{"formula": "BaFeS2O8", "sg": "P-3", "case": "neutral Cu interstitial, 36-atom supercell", "xc": "HISS", "calculated E_LUMO − E_HOMO [eV]": 0.065, "net μ_spin per cell [Bohr magnetons]": 11, "maximum spin magnetic moment on a single atom [Bohr magnetons]": 3.375}
{"formula": "Cd5B3O9F", "sg": "Cm", "case": "neutral B vacancy (site 2 of 2), 36-atom supercell", "xc": "r2SCAN0", "calculated E_LUMO − E_HOMO [eV]": 3.467, "net μ_spin per cell [Bohr magnetons]": 1, "maximum spin magnetic moment on a single atom [Bohr magnetons]": 0.385}
{"formula": "SnPt2S4Se2", "sg": "P3m1", "case": "neutral S vacancy (site 2 of 4), 36-atom cell", "xc": "r2SCAN+D3(BJ)", "calculated E_LUMO − E_HOMO [eV]": 0.175}
{"formula": "TiSn2PtSe8", "sg": "P3m1", "case": "neutral Sn vacancy (site 2 of 2), 36-atom cell", "xc": "B3LYP", "remark": "doubtful: the moment doesn't fit the electron count, so bands are partly filled on this k-mesh", "calculated E_LUMO − E_HOMO [eV]": 0.000, "net μ_spin per cell [Bohr magnetons]": 1.5, "maximum spin magnetic moment on a single atom [Bohr magnetons]": 0.193}
{"formula": "BaLa2RuO6", "sg": "R-3", "case": "neutral Ba antisite on the La site, 40-atom supercell", "xc": "HISS", "calculated E_LUMO − E_HOMO [eV]": 2.299, "net μ_spin per cell [Bohr magnetons]": 9, "maximum spin magnetic moment on a single atom [Bohr magnetons]": 2.016}
{"formula": "In6AlP6Sb", "sg": "R3m", "case": "neutral Al antisite on the P site (site 5 of 6), 42-atom supercell", "xc": "B1WC", "remark": "doubtful: the moment doesn't fit the electron count, so bands are partly filled on this k-mesh", "calculated E_LUMO − E_HOMO [eV]": 0.000, "net μ_spin per cell [Bohr magnetons]": 1, "maximum spin magnetic moment on a single atom [Bohr magnetons]": 0.128}
{"formula": "Ga3AlN2P2", "sg": "Amm2", "case": "Ge-for-Ga substitution (site 1 of 2), site fraction 1/18", "xc": "r2SCAN+SOC", "calculated E_LUMO − E_HOMO [eV]": 0.000}
{"formula": "CaAgF3", "sg": "R3c", "case": "neutral Ag antisite on the Ca site, 30-atom supercell", "xc": "DD-RSH-CAM", "calculated E_LUMO − E_HOMO [eV]": 6.083, "net μ_spin per cell [Bohr magnetons]": 1, "maximum spin magnetic moment on a single atom [Bohr magnetons]": 0.770}
{"formula": "MnTeMoO6", "case": "Cl-for-O substitution (3-fold site) in a sheet, site fraction 1/24", "xc": "DFT-HSE06", "remark": "not the ground state", "calculated E_LUMO − E_HOMO [eV]": 1.628, "net μ_spin per cell [Bohr magnetons]": 21, "maximum spin magnetic moment on a single atom [Bohr magnetons]": 4.392}
{"formula": "β-MgMoO4", "case": "Ag-for-Mo substitution (site 1 of 2), site fraction 1/4", "xc": "DFT-r2SCAN", "calculated E_LUMO − E_HOMO [eV]": 0.660}
{"formula": "Li6CuB4O10", "sg": "P1", "xc": "DSH", "calculated E_LUMO − E_HOMO [eV]": 8.281, "maximum spin magnetic moment on a single atom [Bohr magnetons]": 0.879}
{"formula": "ZnSnSb2", "sg": "I-42d", "case": "Ta-for-Sn substitution, site fraction 1/8", "xc": "v2-sregTM", "calculated E_LUMO − E_HOMO [eV]": 0.000}
{"formula": "InAl2BP4", "sg": "R3m", "xc": "OFR2", "calculated E_LUMO − E_HOMO [eV]": 0.150}
{"formula": "CrNiF6", "sg": "R-3", "case": "O-for-F substitution, site fraction 1/24", "xc": "DFT-PBEsol", "calculated E_LUMO − E_HOMO [eV]": 0.000}
{"formula": "Al2B6N5P3", "sg": "P3m1", "case": "S-for-P substitution (site 1 of 3), 16.7% S substitution", "xc": "r2SCAN+rVV10", "calculated E_LUMO − E_HOMO [eV]": 0.000}
{"formula": "BaCoP2O7", "sg": "P-1", "case": "Ge-for-P substitution (site 1 of 2), site fraction 1/12", "xc": "HISS", "calculated E_LUMO − E_HOMO [eV]": 1.727, "net μ_spin per cell [Bohr magnetons]": 19, "maximum spin magnetic moment on a single atom [Bohr magnetons]": 3.183}
{"formula": "VPO4F", "sg": "P-1", "case": "neutral P antisite on the vanadium site (site 2 of 2), 28-atom supercell", "xc": "DFT-HSE06", "calculated E_LUMO − E_HOMO [eV]": 0.781, "net μ_spin per cell [Bohr magnetons]": 4, "maximum spin magnetic moment on a single atom [Bohr magnetons]": 1.598}
{"formula": "SrCuSF", "sg": "P4/nmm", "case": "P-for-S substitution, site fraction 1/8", "xc": "DSH", "calculated E_LUMO − E_HOMO [eV]": 0.000, "maximum spin magnetic moment on a single atom [Bohr magnetons]": 0.239}
{"formula": "In2GaAlAs4", "sg": "P3m1", "case": "Cd-for-In substitution (site 1 of 2), site fraction 1/8", "xc": "DFT-PBEsol", "calculated E_LUMO − E_HOMO [eV]": 0.000}
{"formula": "Mo3VSeTe7", "sg": "P3m1", "case": "As-for-Te substitution (site 6 of 7), site fraction 1/21", "xc": "DFT-r2SCAN", "remark": "doubtful: the moment doesn't fit the electron count, so bands are partly filled on this k-mesh", "calculated E_LUMO − E_HOMO [eV]": 0.000}
{"formula": "SnGe5", "sg": "P21", "case": "In-for-Ge substitution (site 5 of 5), site fraction 1/20", "xc": "revTPSS", "calculated E_LUMO − E_HOMO [eV]": 0.000}
{"formula": "Cd3Hg5Se8", "sg": "Pm", "case": "Zn-for-Cd substitution (site 1 of 3), site fraction 1/6", "xc": "r2SCAN+D4", "calculated E_LUMO − E_HOMO [eV]": 0.000}
{"formula": "Ca2AuZn2As3", "sg": "P63/mmc", "case": "Sb-for-As substitution (3-fold site), site fraction 1/18", "xc": "DFT-r2SCAN", "calculated E_LUMO − E_HOMO [eV]": 0.000}
{"formula": "CaZn2TeO6", "sg": "R3", "case": "F substituting for O (site 1 of 2), 1 in 24", "xc": "HISS", "calculated E_LUMO − E_HOMO [eV]": 1.968, "net μ_spin per cell [Bohr magnetons]": 1, "maximum spin magnetic moment on a single atom [Bohr magnetons]": 0.192}
{"formula": "Cu2CdGeS2Te2", "sg": "C2", "xc": "optB86b-vdW", "calculated E_LUMO − E_HOMO [eV]": 0.103}
{"formula": "8H-SiC", "sg": "P63mc", "case": "Mn substituting for Si (site 2 of 4), 12.5% Mn", "xc": "DFT-HSE06", "calculated E_LUMO − E_HOMO [eV]": 0.000, "net μ_spin per cell [Bohr magnetons]": 3, "maximum spin magnetic moment on a single atom [Bohr magnetons]": 3.420}
{"formula": "Ta2Sn3SSe9", "sg": "P1", "xc": "DFT (LDA)", "calculated E_LUMO − E_HOMO [eV]": 0.026}
{"formula": "Pb2Cd2SnS5", "sg": "R-3m", "case": "N-for-S substitution (next to 3 Cd and 3 Pb), site fraction 1/20", "xc": "DFT-HSE06", "calculated E_LUMO − E_HOMO [eV]": 0.000}
{"formula": "Cd5ZnS4Te2", "sg": "P3m1", "xc": "rev-vdW-DF2", "calculated E_LUMO − E_HOMO [eV]": 0.000}
{"formula": "ScGa3Al3N7", "sg": "Cm", "case": "neutral Al vacancy (site 3 of 3), 42-atom supercell", "xc": "DD-RSH-CAM", "calculated E_LUMO − E_HOMO [eV]": 1.447, "net μ_spin per cell [Bohr magnetons]": 3, "maximum spin magnetic moment on a single atom [Bohr magnetons]": 0.590}
{"formula": "InGaPSb", "sg": "P-4m2", "case": "Si-for-Sb substitution (next to 4 Ga), site fraction 1/8", "xc": "SOGGA", "calculated E_LUMO − E_HOMO [eV]": 0.000}
{"formula": "Sn3Ge5Se5Te3", "sg": "Pm", "case": "neutral Ge vacancy (site 2 of 5), 32-atom supercell", "xc": "r2SCAN50", "calculated E_LUMO − E_HOMO [eV]": 0.000}